Ca2Ir3As4 (P4mm) (-1.5% uniaxial strain along [001]) was studied in r2SCAN, where its average strain perpendicular to the loading direction equals 0.401 %.